Calculated properties

r2SCAN+U gives Cr4Mn3AcO12 in Im-3, #204 a magnitude of m_s(Mn) with SOC of 3.39 μ_B and a magnitude of m_s(Cr) with SOC of 2.38 μ_B.

r2SCAN+U gives Mn3Hg2O8 in C2/m, #12 a magnitude of m_s(Mn) with SOC of 2.64 μ_B.

r²SCAN predicts that double perovskite ReLa2LiO6 has a magnitude of m_s(Re) with SOC of 0.82 μ_B.

r2SCAN+U gives PuNa2O3 in C2/c, #15 a magnitude of m_s(Pu) with SOC of 3.40 μ_B.

r2SCAN+rVV10 predicts that VPtS4 in P1, #1 has a magnitude of m_s(V) with SOC of 0.97 μ_B.

r²SCAN predicts that Pt6NiSb in Fmmm, #69 has a magnitude of m_s(Ni) with SOC of 0.69 μ_B and a total spin magnetic moment with spin-orbit coupling of 1.03 μB per formula unit.

r2SCAN+rVV10 gives Cr2Mn3Te8 in P-3m1, #164 a magnitude of m_s(Mn) with SOC of 3.95 μ_B, a magnitude of m_s(Te) with SOC of 0.18 μ_B and a total spin magnetic moment with spin-orbit coupling of 17.37 μB per formula unit.

r2SCAN+U predicts that AmUSr2O6 in P2_1/c, #14 has a magnitude of m_s(U) with SOC of 0.89 μ_B, a magnitude of m_s(Am) with SOC of 5.18 μ_B and a total spin magnetic moment with spin-orbit coupling of 6.78 μB per formula unit.

r²SCAN predicts that PtNiCo14 in Amm2, #38 has a magnitude of m_s(Co) with SOC of 1.93 μ_B, a magnitude of m_s(Ni) with SOC of 0.78 μ_B, a magnitude of m_s(Pt) with SOC of 0.41 μ_B and a total spin magnetic moment with spin-orbit coupling of 26.20 μB per formula unit.

r²SCAN gives MnAsTe in P21/c a magnitude of m_s(Mn) with SOC of 3.98 μ_B, a magnitude of m_s(As) with SOC of 0.16 μ_B and a total spin magnetic moment with spin-orbit coupling of 4.00 μB per formula unit.

r2SCAN+rVV10 predicts that NpLi2K2Te4 in C2/m, #12 has a magnitude of m_s(Np) with SOC of 3.11 μ_B.

r2SCAN+U predicts that TiURa2O6 in I4/mmm, #139 has a magnitude of m_s(U) with SOC of 0.83 μ_B and a magnitude of m_s(Ti) with SOC of 0.68 μ_B.

r²SCAN predicts that URh2Na2S6 in C2/m, #12 has a magnitude of m_s(U) with SOC of 1.58 μ_B.

r²SCAN gives TaAm3O6Cl3 in P6_3/m, #176 a magnitude of m_s(Am) with SOC of 5.07 μ_B and a total spin magnetic moment with spin-orbit coupling of 16.52 μB per formula unit.

r2SCAN+rVV10 gives Tl2Cr2SnSe6 in C2/m a magnitude of m_s(Cr) with SOC of 2.89 μ_B.

r²SCAN gives IrNiBaAs2 in I-4m2, #119 a magnitude of m_s(Ni) with SOC of 0.53 μ_B and a magnitude of m_s(Ir) with SOC of 0.22 μ_B.